At the DFT (PBEsol) level, substitutional gallium on the germanium site in natisite-type Na2TiGeO5 (1 in 4) (remark: doubtful: the moment doesn't fit the electron count, so bands are partly filled on this k-mesh) shows a net spin moment of the cell of 0.792 μB and a largest spin moment on one atom of 0.074 μB.
According to r2SCAN meta-GGA, a neutral nitrogen vacancy defect (site 2 of 3) in Al4N3P (#6) (32-atom cell) has a net spin moment of the cell of 1 μB and a largest spin moment on one atom of 0.079 μB.
According to r²SCAN+rVV10, a neutral silver-on-zirconium antisite defect in CsRbAg2ZrTe4 (#3) (36-atom cell) (remark: doubtful: the moment doesn't fit the electron count, so bands are partly filled on this k-mesh) has a net spin moment of the cell of 2.75 μB and a largest spin moment on one atom of 0.310 μB.
According to DFT (PBEsol), substitutional titanium on the cadmium site in zinc-blende CdS (1 in 16) (remark: doubtful) has a net spin moment of the cell of 1.922 μB and a largest spin moment on one atom of 1.255 μB.